{"compound": "Sn2NiRhCa", "space_group": "I-4m2", "method": "SevenNet-l3i5 (machine-learned potential)", "second-order elastic constant C11 [GPa]": 83.76, "second-order elastic constant C12 [GPa]": 61.95, "second-order elastic constant C13 [GPa]": 80.87, "second-order elastic constant C33 [GPa]": 123.6, "second-order elastic constant C44 [GPa]": -22.91}
{"compound": "IrPbNaH6", "space_group": "P3m1", "method": "PET-OMAD-S (machine-learned potential)", "second-order elastic constant C11 [GPa]": 65.99, "second-order elastic constant C12 [GPa]": 18.99, "second-order elastic constant C13 [GPa]": -1.08, "second-order elastic constant C33 [GPa]": 50.36, "second-order elastic constant C44 [GPa]": 0.89}
{"compound": "BiInBa2O6", "space_group": "R-3", "method": "r2SCAN", "remark": "doubtful: the cell is unstable against strain in DFT", "second-order elastic constant C11 [GPa]": 161.3, "second-order elastic constant C12 [GPa]": 150.7, "second-order elastic constant C13 [GPa]": 80.23, "second-order elastic constant C33 [GPa]": 221.0, "second-order elastic constant C44 [GPa]": 32.67}
{"compound": "In2Y2BN5", "space_group": "R-3m", "method": "PBEsol", "remark": "doubtful: the cell is unstable against strain in DFT", "second-order elastic constant C11 [GPa]": 176.2, "second-order elastic constant C12 [GPa]": 270.9, "second-order elastic constant C13 [GPa]": 115.9, "second-order elastic constant C33 [GPa]": 298.4, "second-order elastic constant C44 [GPa]": 73.86}
{"compound": "VNb2", "space_group": "I4/mmm", "method": "PET-OMat-S (machine-learned potential)", "second-order elastic constant C11 [GPa]": 214.5, "second-order elastic constant C12 [GPa]": 144.7, "second-order elastic constant C13 [GPa]": 146.4, "second-order elastic constant C33 [GPa]": 214.1, "second-order elastic constant C44 [GPa]": -22.85}
{"compound": "ZnGeN2", "space_group": "P63/mmc", "method": "PBEsol", "remark": "doubtful: the cell is unstable against strain in DFT", "second-order elastic constant C11 [GPa]": 101.2, "second-order elastic constant C12 [GPa]": 49.62, "second-order elastic constant C13 [GPa]": 76.01, "second-order elastic constant C33 [GPa]": 360.4, "second-order elastic constant C44 [GPa]": -24.84}
{"compound": "TaWSi2C4", "space_group": "P3m1", "method": "MACE-MPA-0 (machine-learned potential)", "second-order elastic constant C11 [GPa]": 330.0, "second-order elastic constant C12 [GPa]": 136.1, "second-order elastic constant C13 [GPa]": 134.9, "second-order elastic constant C33 [GPa]": 380.3, "second-order elastic constant C44 [GPa]": -214.0}
{"compound": "AuV2Ti", "space_group": "F-43m", "method": "SevenNet-0 (machine-learned potential)", "second-order elastic constant C11 [GPa]": 177.4, "second-order elastic constant C12 [GPa]": 144.5, "second-order elastic constant C44 [GPa]": -10.76}
{"compound": "SnAgCd2", "space_group": "F-43m", "method": "LDA", "remark": "doubtful: the cell is unstable against strain in DFT", "second-order elastic constant C11 [GPa]": 57.75, "second-order elastic constant C12 [GPa]": 85.33, "second-order elastic constant C44 [GPa]": -1.30}
{"compound": "HfSiCSn", "space_group": "P3m1", "method": "PBEsol", "remark": "doubtful: the cell is unstable against strain in DFT", "second-order elastic constant C11 [GPa]": 154.7, "second-order elastic constant C12 [GPa]": 73.67, "second-order elastic constant C13 [GPa]": 50.10, "second-order elastic constant C33 [GPa]": 290.5, "second-order elastic constant C44 [GPa]": -267.1}
{"compound": "IrGe", "space_group": "P4/nmm", "method": "HSE06", "remark": "doubtful: the cell is unstable against strain in DFT", "second-order elastic constant C11 [GPa]": 187.9, "second-order elastic constant C12 [GPa]": 280.1, "second-order elastic constant C13 [GPa]": 157.1, "second-order elastic constant C33 [GPa]": 311.2, "second-order elastic constant C44 [GPa]": 49.65}
{"compound": "YRb3Cl6", "space_group": "R-3", "method": "SevenNet-0 (machine-learned potential)", "second-order elastic constant C11 [GPa]": 19.26, "second-order elastic constant C12 [GPa]": 14.12, "second-order elastic constant C13 [GPa]": 8.58, "second-order elastic constant C33 [GPa]": 26.78, "second-order elastic constant C44 [GPa]": -8.87}
{"compound": "Cu2SiO4", "space_group": "I-42d", "method": "r2SCAN", "remark": "doubtful", "second-order elastic constant C11 [GPa]": 196.2, "second-order elastic constant C12 [GPa]": 137.3, "second-order elastic constant C13 [GPa]": 140.0, "second-order elastic constant C33 [GPa]": 153.8, "second-order elastic constant C44 [GPa]": 42.85}
{"compound": "BiTaO5", "space_group": "P4/n", "method": "PBEsol", "remark": "doubtful: the cell is unstable against strain in DFT", "second-order elastic constant C11 [GPa]": 29.27, "second-order elastic constant C12 [GPa]": 76.39, "second-order elastic constant C13 [GPa]": 39.97, "second-order elastic constant C33 [GPa]": 309.1, "second-order elastic constant C44 [GPa]": -24.79}
{"compound": "HgCu4O5", "space_group": "I4/m", "method": "MACE-MPA-0 (machine-learned potential)", "second-order elastic constant C11 [GPa]": 107.4, "second-order elastic constant C12 [GPa]": 109.8, "second-order elastic constant C13 [GPa]": 124.4, "second-order elastic constant C33 [GPa]": 200.2, "second-order elastic constant C44 [GPa]": 34.40}
{"compound": "ordered Mg0.5Zn0.5Cu", "space_group": "Fm-3m", "system": "cell parameters taken from MgAg2Zn", "method": "PET-OMAD-S (machine-learned potential)", "second-order elastic constant C11 [GPa]": 43.78, "second-order elastic constant C12 [GPa]": 37.20, "second-order elastic constant C44 [GPa]": -12.96}
{"compound": "Fe2CuIO6", "space_group": "R3", "method": "PBEsol", "remark": "doubtful: the cell is unstable against strain in DFT", "second-order elastic constant C11 [GPa]": 145.6, "second-order elastic constant C12 [GPa]": 145.4, "second-order elastic constant C13 [GPa]": 57.51, "second-order elastic constant C33 [GPa]": 115.6, "second-order elastic constant C44 [GPa]": -3.88}
{"compound": "ordered Cd0.5Zn0.5Al0.5In1.5O4", "space_group": "R3m", "method": "PBEsol", "remark": "doubtful: the cell is unstable against strain in DFT", "second-order elastic constant C11 [GPa]": 195.3, "second-order elastic constant C12 [GPa]": 170.3, "second-order elastic constant C13 [GPa]": 110.1, "second-order elastic constant C33 [GPa]": 194.0, "second-order elastic constant C44 [GPa]": -4.37}
{"compound": "GaMgZn2Sr", "space_group": "I4mm", "method": "PBEsol", "remark": "doubtful: the cell is unstable against strain in DFT", "second-order elastic constant C11 [GPa]": 87.77, "second-order elastic constant C12 [GPa]": 10.95, "second-order elastic constant C13 [GPa]": 37.77, "second-order elastic constant C33 [GPa]": 65.17, "second-order elastic constant C44 [GPa]": -112.2}
{"compound": "TiIrAgCu", "space_group": "F-43m", "method": "PET-OMAD-S (machine-learned potential)", "remark": "doubtful: the cell is unstable against strain in DFT", "second-order elastic constant C11 [GPa]": 166.8, "second-order elastic constant C12 [GPa]": 193.2, "second-order elastic constant C44 [GPa]": 86.64}
{"compound": "InSc2LaN4", "space_group": "I4/mmm", "method": "PET-OMAD-S (machine-learned potential)", "remark": "doubtful: the cell is unstable against strain in DFT", "second-order elastic constant C11 [GPa]": 248.2, "second-order elastic constant C12 [GPa]": 114.2, "second-order elastic constant C13 [GPa]": 136.6, "second-order elastic constant C33 [GPa]": 321.6, "second-order elastic constant C44 [GPa]": -80.70}
{"compound": "Au2Ta", "space_group": "I4/mmm", "method": "HISS", "remark": "doubtful: the cell is unstable against strain in DFT", "second-order elastic constant C11 [GPa]": 182.2, "second-order elastic constant C12 [GPa]": 248.3, "second-order elastic constant C13 [GPa]": 210.3, "second-order elastic constant C33 [GPa]": 191.9, "second-order elastic constant C44 [GPa]": 95.97}
{"compound": "BaKSb", "space_group": "P4/nmm", "method": "PET-OMat-S (machine-learned potential)", "remark": "doubtful: the cell is unstable against strain in DFT", "second-order elastic constant C11 [GPa]": 19.71, "second-order elastic constant C12 [GPa]": 0.96, "second-order elastic constant C13 [GPa]": 10.01, "second-order elastic constant C33 [GPa]": 25.94, "second-order elastic constant C44 [GPa]": -15.60}
{"compound": "ordered In0.5Al1.5NSb", "space_group": "R3m", "method": "PET-OMAD-S (machine-learned potential)", "second-order elastic constant C11 [GPa]": 53.14, "second-order elastic constant C12 [GPa]": 74.53, "second-order elastic constant C13 [GPa]": 61.07, "second-order elastic constant C33 [GPa]": 148.1, "second-order elastic constant C44 [GPa]": 10.64}
{"compound": "CdCN2", "space_group": "C2/m", "method": "PBEsol", "second-order elastic constant C11 [GPa]": 119.4, "second-order elastic constant C12 [GPa]": 61.51, "second-order elastic constant C13 [GPa]": 81.27, "second-order elastic constant C33 [GPa]": 264.3, "second-order elastic constant C44 [GPa]": 11.72}
{"compound": "SnNiPd", "space_group": "P4/nmm", "method": "PBEsol", "remark": "doubtful: the cell is unstable against strain in DFT", "second-order elastic constant C11 [GPa]": 175.6, "second-order elastic constant C12 [GPa]": 138.0, "second-order elastic constant C13 [GPa]": 131.1, "second-order elastic constant C33 [GPa]": 225.7, "second-order elastic constant C44 [GPa]": -60.57}
{"compound": "AuIrLa", "space_group": "P-6m2", "method": "PET-OMat-S (machine-learned potential)", "remark": "doubtful: the cell is unstable against strain in DFT", "second-order elastic constant C11 [GPa]": 131.7, "second-order elastic constant C12 [GPa]": 162.1, "second-order elastic constant C13 [GPa]": 68.35, "second-order elastic constant C33 [GPa]": 107.7, "second-order elastic constant C44 [GPa]": 20.38}
{"compound": "RuNb2Ti2", "space_group": "I4/mmm", "method": "PET-OMat-S (machine-learned potential)", "second-order elastic constant C11 [GPa]": 226.1, "second-order elastic constant C12 [GPa]": 126.7, "second-order elastic constant C13 [GPa]": 133.2, "second-order elastic constant C33 [GPa]": 231.2, "second-order elastic constant C44 [GPa]": -10.26}
{"compound": "Zn2CuPd", "space_group": "Fm-3m", "method": "SevenNet-0 (machine-learned potential)", "second-order elastic constant C11 [GPa]": 115.9, "second-order elastic constant C12 [GPa]": 125.9, "second-order elastic constant C44 [GPa]": 32.68}
{"compound": "AuInPd2", "space_group": "P4mm", "method": "MACE-MPA-0 (machine-learned potential)", "remark": "doubtful: the cell is unstable against strain in DFT", "second-order elastic constant C11 [GPa]": 108.9, "second-order elastic constant C12 [GPa]": 109.2, "second-order elastic constant C13 [GPa]": 90.80, "second-order elastic constant C33 [GPa]": 203.2, "second-order elastic constant C44 [GPa]": 31.03}
{"compound": "Ir2LaCa", "space_group": "Fm-3m", "method": "HSE06", "remark": "doubtful: the cell is unstable against strain in DFT", "second-order elastic constant C11 [GPa]": 91.53, "second-order elastic constant C12 [GPa]": 107.0, "second-order elastic constant C44 [GPa]": 44.75}
{"compound": "Ga2MnV", "space_group": "F-43m", "method": "SG4", "remark": "doubtful: the cell is unstable against strain in DFT", "second-order elastic constant C11 [GPa]": 140.7, "second-order elastic constant C12 [GPa]": 202.5, "second-order elastic constant C44 [GPa]": 1.04}